We ran HSE06 on the (110) surface of Pt5Zn4Ga in P4/mmm (8.0 Å film) and found that its theoretical band gap Eg is 0.00 eV.

We ran HISS on the (010) surface of Zr2Ta2MoC5 in Imm2 (9.0 Å film) and found that its theoretical band gap Eg is 0.00 eV.

When a (110) slab of intermetallic HfFeIrGa in F-43m, #216 (6.5 Å thin film) is calculated with PBEsol, the theoretical band gap Eg is 0.00 eV.

When Hf2Cu2GeSiSb2 in P-4m2 is calculated with LDA, the theoretical band gap Eg is 0.00 eV.

When a (100) slab of cobalt chromium arsenide (CoCrAs2) in Pmn21, #31 (3.5 Å thin film) is calculated with HSE06, the theoretical band gap Eg is 0.00 eV.

When O4PtS in Cmcm, #63 is calculated with PBE0-1/3, the theoretical band gap Eg is 3.18 eV.

We ran HSE06 on a (001) slab of intermetallic FeNi2 (thickness of about 9 Å, with substitution of the outermost Fe by Mn) and found that its theoretical band gap Eg is 0.00 eV.

When a (101) film of Ca4PtAu (about 12 Å thick ({111} on the underlying cubic axes)) is calculated with HSE06, the theoretical band gap Eg is 0.00 eV.

When a (10-10) slab of iridium aluminum fluoride (IrAlF6) in R-3, #148 (7.1 Å thin film) is calculated with LDA, the theoretical band gap Eg is 0.31 eV.

We ran r2SCAN+D3(BJ)-ATM on a 2D form of BiGaSb2Te6 in Cm, #8 (1L) and found that its theoretical band gap Eg is 0.59 eV.

When a (100) slab of intermetallic MnNiCu2 in I-4m2, #119 (3.6 Å thin film) is calculated with r2SCAN, the theoretical band gap Eg is 0.00 eV.

We ran HSE03 on a (0001) slab of intermetallic Mn2Bi3 (thickness of about 9 Å, with substitution of the outermost Mn by Cr) and found that its theoretical band gap Eg is 0.00 eV.